We ran PBEsol on rhombohedral Al4HgSSb4 (R3m) and found that its conduction-band effective mass is 0.08 m0.
We ran HSE06 on tetragonal rubidium silver hydride (RbAgH3) (I4/mmm) and found that its conduction-band effective mass is 0.43 m0.
When orthorhombic CdNa2S2Se2Si (Fmm2) is calculated with PBEsol, the conduction-band effective mass is 0.22 m0.
When monoclinic Cu2PS8Sb (C2) is calculated with AK13 (remark: doubtful), the conduction-band effective mass is 1.94 m0.
When rhombohedral scandium zinc aluminum oxide (ScZn3AlO6) (R3m) is calculated with r²SCAN, the conduction-band effective mass is 0.36 m0.
When tetragonal strontium gallium sulfide (SrGa2S4) (I422) is calculated with rev-vdW-DF2, the conduction-band effective mass is 0.41 m0.
We ran r²SCAN on monoclinic ordered BaMgTe1.5Se0.5 (Pm) (remark: doubtful) and found that its conduction-band effective mass is 0.59 m0.
We ran TM on rhombohedral Ag2I6Te (R-3) and found that its conduction-band effective mass is 1.38 m0.
We ran TASK on orthorhombic francium sodium iodide (FrNa3I4) (Cmmm) and found that its conduction-band effective mass is 0.36 m0.
We ran PBEsol on GaBNP (P3m1) (-3.6% biaxial strain in the (0001) plane) and found that its conduction-band effective mass is 0.24 m0.
When monoclinic ordered CaAl0.5In1.5O4 (Pm) is calculated with PBEsol, the conduction-band effective mass is 0.32 m0.
When YCuTeS (Cm) is calculated with MS-PBEl (remark: doubtful), the conduction-band effective mass is 0.56 m0.
When trigonal CdPbSTe (P3m1) is calculated with PBEsol+D3(BJ), the conduction-band effective mass is 0.36 m0.
We ran r²SCAN on Ca2SiO4 (Fddd) and found that its conduction-band effective mass is 0.48 m0.
We ran r²SCAN on triclinic ordered Ag2SnSTe0.5Se1.5 (P1) (remark: doubtful: the gap is so narrow that the bands may be inverted) and found that its conduction-band effective mass is 0.06 m0.
We ran LDA on tetragonal Cl4K2Te (I4/mmm) and found that its conduction-band effective mass is 0.66 m0.